Task: estimate the CCSD(T) embedded in RPA+ result for Mgᵢ migration in AlAs (q = +2).
Answer: migration barrier (in all three dimensions) 1.08 eV

Task: estimate the r2SCAN+rVV10 result for the neutral Vac_Mo defect in hexagonal Mo₂Se₃S (P-6m2) (site 1b at 0 0 0.5, Mo-rich).
Answer: unrelaxed formation energy 6.17 eV

Task: estimate the r²SCAN result for the (21-34) rhombohedral MoY₆O₁₂ surface (R-3) (MoY6O12 termination above MoY6O12).
Answer: outer atoms move out from slab middle (Mo) -0.36 Å

Q: What does r2SCAN+rVV10 give for the (100) monoclinic C₆H₈ClCuN₂ surface (C2/c) (H₂Cl termination above 2 C)?
A: The surface energy is 0.22 J/m2.

Task: estimate the r²SCAN result for the (10-10) trigonal Ga₃Sc₉O₂ surface (P-3m1) (ScGa termination above 2 Sc).
Answer: work function 3.50 eV

Task: estimate the r2SCAN+rVV10 with HSE06 band edges result for the Yb_Ge defect in tetragonal GeS₂ (P4₂/nmc) (remark: further charges may be stable).
Answer: transition level above valence band (0/-1) 0.72 eV, transition level below conduction band (0/-1) 1.54 eV, transition level above valence band (-1/-2) 2.24 eV and transition level below conduction band (-1/-2) 0.02 eV

Task: estimate the r²SCAN result for the (10-10) hexagonal Hg₃Sr surface (P6₃/mmc) (Sr termination above Hg).
Answer: surface energy 0.50 J/m2

Q: What does r2SCAN with HSE06 band edges give for the Vac_La defect in β-WLa₂O₆ (P2₁2₁2₁) (site 4a at 0.24 0.05 0.17) (remark: further charges may be stable)?
A: The transition level above valence band (+3/+2) is 0.69 eV, the transition level below conduction band (+3/+2) is 4.06 eV, the transition level above valence band (+2/+1) is 0.95 eV, the transition level below conduction band (+2/+1) is 3.79 eV, the transition level above valence band (+1/0) is 1.55 eV and the transition level below conduction band (+1/0) is 3.19 eV.

Task: estimate the HSE result for the (010) monoclinic BeSrF₄ surface (P2₁/c) (SrF termination above F, from the bulk band edges).
Answer: ionization potential 8.99 eV

Q: What does r²SCAN give for Znᵢ migration in θ-Al₂O₃ (q = +2)?
A: The migration barrier (along [0 1 0]) is 0.88 eV, the upper bound on the migration barrier (within the (2 0 -1) plane) is 1.59 eV and the upper bound on the migration barrier (in all three dimensions) is 2.05 eV.

Q: What does r²SCAN give for the neutral Vac_Y defect in monoclinic YP₅ (P2₁/m) (Y-rich)?
A: The formation energy is 6.36 eV.

Q: What does HSE give for the (011) surface of Ba2P2O7 (Pnma) (ending in half a plane of Ba over O, from the bulk band edges)?
A: The ionization potential is 6.00 eV.

Task: estimate the r²SCAN result for the (0001) rhombohedral Al₉Sr₅ surface (R-3m) (half a layer of Sr termination above Al).
Answer: work function 2.47 eV

Task: estimate the r2SCAN+rVV10 with HSE06 band edges result for the S_Se defect in tetragonal Cd₂SeS (P-4m2) (in the growth that favours it most).
Answer: formation energy with Fermi level at valence band top (charge +2) 0.88 eV and formation energy with Fermi level at valence band top (charge 0) -0.04 eV

Q: What does r2SCAN+U give for the neutral Vac_O defect in double perovskite WNiBa₂O₆ (O-rich)?
A: The formation energy is 5.73 eV.

Task: estimate the HSE result for O vacancy in ScTiSbO6 (P-31c) (remark: further charges may be stable).
Answer: transition level above valence band (+2/0) 2.52 eV and transition level below conduction band (+2/0) 1.92 eV

Task: estimate the r2SCAN with HSE06 band edges result for Tm vacancy in LaTmO3 (Pnma) (remark: further charges may be stable; 4f levels left out).
Answer: transition level above valence band (+3/+2) 0.49 eV, transition level below conduction band (+3/+2) 5.95 eV, transition level above valence band (+2/+1) 0.88 eV, transition level below conduction band (+2/+1) 5.57 eV, transition level above valence band (+1/-3) 1.29 eV and transition level below conduction band (+1/-3) 5.16 eV

Task: estimate the HSE result for the (10-1) surface of Sr2ScNbO6 (P21/c) (ending in O over O and O, from the bulk band edges).
Answer: electron affinity 2.61 eV

Q: What does r2SCAN with HSE06 band edges give for the F_O defect in monoclinic Na₂S₂O₃ (P2₁/c) (site 4e at 0.16 0.7 0.12, in the growth that favours it most)?
A: The formation energy with Fermi level in mid gap is 1.21 eV.

Q: What does r2SCAN with HSE06 band edges give for the Vac_H defect in orthorhombic ZnRb₂H₄ (Pnma) (site 4c at 0.46 0.25 0.59, in equilibrium with the phases into which the crystal would decompose)?
A: The formation energy with Fermi level in mid gap is 0.40 eV.

Q: What does r2SCAN+rVV10 with HSE06 band edges give for the Vac_La defect in orthorhombic AgLaBaSe₂S (Cmcm) (remark: further charges may be stable)?
A: The transition level above valence band (+3/+1) is 0.20 eV, the transition level below conduction band (+3/+1) is 2.11 eV, the transition level above valence band (+1/-1) is 0.37 eV, the transition level below conduction band (+1/-1) is 1.94 eV, the transition level above valence band (-2/-3) is 1.26 eV and the transition level below conduction band (-2/-3) is 1.05 eV.

Task: estimate the r2SCAN+rVV10 with HSE06 band edges result for the Li_Mg defect in monoclinic ZnMgSe₂ (Cm) (site 2a at 0 0 0) (remark: further charges may be stable).
Answer: unpaired electrons (charge 0) 1 and unpaired electrons (charge -1) 0.00

Task: estimate the r²SCAN result for the (010) orthorhombic PrSiP₃ surface (Pna2₁) (P termination above Si₂P, from the bulk band edges) (remark: 4f levels left out).
Answer: ionization potential 5.57 eV

Q: What does r2SCAN+rVV10 with HSE06 band edges give for the Vac_Cu defect in monoclinic HgCu₂SiTe₂Se₂ (C2) (in the growth that favours it most)?
A: The formation energy with Fermi level at valence band top (charge 0) is 0.47 eV and the formation energy with Fermi level at valence band top (charge -1) is 0.49 eV.

Task: estimate the r²SCAN result for the (110) surface of Fe3PdN (Pm-3m) (ending in half a plane of Fe over FePdN).
Answer: tensile surface stress averaged over directions 0.3 N/m

Task: estimate the r²SCAN result for the (001) monoclinic SrHfAs₂O₈ surface (C2/m) (half a layer of Sr termination above O).
Answer: outer atoms move out from slab middle (Sr) -0.38 Å

Task: estimate the r2SCAN+U result for the (20-1) monoclinic Sr₂CoB₂O₆ surface (C2/m) (O termination above B).
Answer: outer atoms move out from slab middle (O) -0.51 Å

Task: estimate the r2SCAN+rVV10 result for the (100) monoclinic LaCs₃Br₆ surface (C2/c) (1.5 Cs (out of 2 Cs) termination above 2 Br, from the bulk band edges).
Answer: ionization potential 5.48 eV

Q: What does r²SCAN give for Al on Hf's site next to Mg on Hf's site in HfO2 (Pca21)?
A: The metastable transition level above valence band (-2/-3) is 0.86 eV.

Q: What does r2SCAN with HSE06 band edges give for the W_Mo defect in hexagonal MoO₃ (P6₃/m) (remark: further charges may be stable)?
A: The unpaired electrons (charge +3) is 1, the unpaired electrons (charge +1) is 1 and the unpaired electrons (charge 0) is 0.00.

Task: estimate the r2SCAN with HSE06 band edges result for the Si_Be defect in tetragonal Be₂GeSiAs₄ (I-4) (site 2a at 0 0 0, in the growth that favours it most) (remark: further charges may be stable).
Answer: formation energy with Fermi level at valence band top (charge +2) -0.04 eV, formation energy with Fermi level at valence band top (charge +1) 1.09 eV and formation energy with Fermi level at valence band top (charge 0) 2.31 eV

Task: estimate the HSE result for Sn on In's site in AgCuInGaTe4 (I-4).
Answer: transition level above valence band (+1/0) 0.74 eV, transition level below conduction band (+1/0) 0.36 eV, transition level above valence band (0/-1) 1.04 eV and transition level below conduction band (0/-1) 0.07 eV